* LaHf₂NbN₄ (R3̄m, no. 166): r²SCAN incompressibility 232 GPa
* Ti₂Ru₂Au₂Al (I4/mmm, no. 139): r²SCAN V/N 15.1 Å³/atom
* Rb₂₂Zn₅As₁₀O (P1̄, no. 2): r²SCAN+rVV10 E_form -0.58 eV atom⁻¹
* cubic WC, without spin polarization: r²SCAN E_form 0.32 eV atom⁻¹ [measured: WC (P-6m2): formation enthalpy -38 kJ/mol, or -0.197 eV/atom (298 K)]
* BaGaSbO (P6₃mc, no. 186): r²SCAN+rVV10 crystallographic density D_x 5.58 g/cm³, E_compound − E_competing phases -57 meV/atom, atomization energy per atom 4.41 eV atom⁻¹
* Ba₈SrMg₃Si₆O₂₄ (P31m, no. 157), without spin polarization: r²SCAN crystallographic density D_x 5.08 g/cm³, atomization energy per atom 6.04 eV atom⁻¹
* Ba₄RuO₆ (I4/mmm, no. 139): r²SCAN incompressibility 100 GPa
* ScTaB₃H (R3̄m, no. 166): r²SCAN V/N 9.2 Å³/atom
* Ca4Ni3O10 (P21/c): r²SCAN V/N 11.1 Å³/atom
* Lu8Zr7N6 (R3m): r²SCAN V/N 18.2 Å³/atom
* Co₃SeS₄ (R3m, no. 160): r²SCAN total magnetic moment per atom 0.01 μB per atom
* Ce₇BiO₁₆ (Fm3̄m, no. 225): r²SCAN E_form -3.35 eV atom⁻¹